First-principles data

compound & symmetry & system & functional & remark & result \\
\hline
AlB2-type B2Y & - & Cd on the Y site, 1/8 substitution & GGA-PBEsol & - & density of states within about 0.4 eV of the Fermi energy 0.278 states/eV per atom \\
IrLa3Ni2Sn3 & P31m & neutral vacant Sn site, supercell of 27 atoms & HSE06 hybrid DFT & - & density of states within about 0.4 eV of the Fermi energy 0.385 states/eV per atom \\
HfSi8Ti2Zr & Pmm2 & Nb on the Zr site, 1/4 substitution & GGA-PBEsol & - & density of states within about 0.4 eV of the Fermi energy 0.293 states/eV per atom \\
GaRuV & I4mm & Mo on the vanadium site, 1/9 substitution & HSE12 & - & density of states within about 0.4 eV of the Fermi energy 0.301 states/eV per atom \\
AuLaYZn & F-43m & neutral La-on-Au antisite, supercell of 32 atoms & HSE06 hybrid DFT & - & density of states within about 0.4 eV of the Fermi energy 0.668 states/eV per atom \\
Sb2Ti6V & P-62m & - & r2SCAN meta-GGA & - & density of states within about 0.4 eV of the Fermi energy 0.957 states/eV per atom \\
1T-NbS2 & - & - & rev-vdW-DF2 & - & density of states within about 0.4 eV of the Fermi energy 0.530 states/eV per atom \\
CuInNi2 & I-4m2 & neutral vacant Cu site, supercell of 32 atoms & r2SCAN+rVV10 & - & density of states within about 0.4 eV of the Fermi energy 0.768 states/eV per atom \\
AsCu3S4 & I-42m & Ge on the As site, 1/4 substitution & HSE06 hybrid DFT & - & density of states within about 0.4 eV of the Fermi energy 0.238 states/eV per atom \\
Al2SbZr5 & Fmmm & Sn on the Sb site, 1/4 substitution & DFT-LDA & - & density of states within about 0.4 eV of the Fermi energy 1.181 states/eV per atom \\
C2N5V2Zr5 & P1 & neutral vacant N site (site 2 of 5), supercell of 28 atoms & DFT-LDA & doubtful: the cells may differ in a second way, such as a distortion that only some of them made, so their differences needn't come from the stated change & density of states within about 0.4 eV of the Fermi energy 0.400 states/eV per atom \\
Co3Ir3MoW & P-6m2 & neutral vacant Co site, supercell of 24 atoms & optB88-vdW & - & density of states within about 0.4 eV of the Fermi energy 0.805 states/eV per atom; degree of spin polarisation around EF -0.06 %; maximum spin magnetic moment on a single atom 0.482 Bohr magnetons \\